First-principles data

chlorine-terminated (101) surface of α-cristobalite SiO<sub>2</sub> with 4.9 Cl atoms/nm², surface Cl atom (bonded to O of the adsorbate; 0.3 Å above the adsorbate-free surface's top heavy atom) beside reacted atomic O (turned into ClO (with Cl from the slab, on Si)), coverage 0.61 per nm² by r2SCAN ΔSCF on r2SCAN+rVV10 geometries (remark: its lab check passed, but had no case like this; other products may be lower; less sure, as electrons probably drifted into a level that the hole pulls down) → Cl 2p3/2 XPS peak position on a binding-energy scale zeroed at the adsorbate-free surface's vacuum level and calibrated with one measured line 207.05 eV
bare NiAl (110) substrate, Cl atom (in Cl3Ge; bonded to Ge) of reacted GeCl4 (split into Cl3Ge (on Al and Ni) and Cl (on Al and Ni)), coverage 1.08 per nm² by r2SCAN ΔSCF on r2SCAN+rVV10 geometries (remark: its lab check passed, but had no case like this; other products may be lower) → Cl 2p3/2 core-level binding energy (CLBE, Fermi-level reference, aligned to one measured peak) 198.69 eV
amorphous Si3N4 with 4.3 NH2 and 4.3 NH per nm², Cl atom (bonded to Zr; one of 4 alike) of intact adsorbed ZrCl4, coverage 0.86 per nm² by PBEsol ΔSCF on r2SCAN+rVV10 geometries (remark: its lab check passed, but had no case like this; one small patch, and a learned potential made the glass; the surface is metastable, as it has a lower form) → Cl 2p3/2 XPS peak position on a binding-energy scale zeroed at the adsorbate-free surface's vacuum level and calibrated with one measured line 202.35 eV
bare (0001)-oriented cobalt surface, Cl atom (bonded to 3 Co of the surface; one of 2 alike) of reacted AlCl3 (split into AlCl (on Co) and 2 × Cl (on Co)), coverage 1.19 per nm² by r2SCAN ΔSCF on r2SCAN+rVV10 geometries (remark: its lab check passed, but had no case like this; other products may be lower) → Cl 2p3/2 core-level binding energy (CLBE, Fermi-level reference, aligned to one measured peak) 198.66 eV